Calculated properties

r²SCAN+U and HSE06 run on rhombohedral Sr6Mn5O15 [R32, rhombohedral] finished: clamped-ion dielectric permittivity ε(∞) = 4.29, ε_ionic = 12.4, RI = 2.07, double refraction = 0.324, optical reflectivity at photon energies below E_g = 0.122, electronic polarizability α_e = 41.8 Å³ per formula unit
HSE06 run on hexagonal Ba3Fe2PtO9 [P63mc, hexagonal] finished: clamped-ion dielectric permittivity ε(∞) = 7.73, RI = 2.78, double refraction = 0.397, optical reflectivity at photon energies below E_g = 0.222, electronic polarizability α_e = 32.7 Å³ per formula unit
HSE06 run on BaVOF4 [Fdd2] finished: clamped-ion dielectric permittivity ε(∞) = 2.55, RI = 1.60, double refraction = 0.023, optical reflectivity at photon energies below E_g = 0.053, electronic polarizability α_e = 8.16 Å³ per formula unit
r²SCAN and r²SCAN+rVV10 run on trigonal Pt3P2S8 [P-3m1, trigonal] finished: clamped-ion dielectric permittivity ε(∞) = 6.07, ε_ionic = 0.62, RI = 2.46, double refraction = 0.018, optical reflectivity at photon energies below E_g = 0.178, electronic polarizability α_e = 46.1 Å³ per formula unit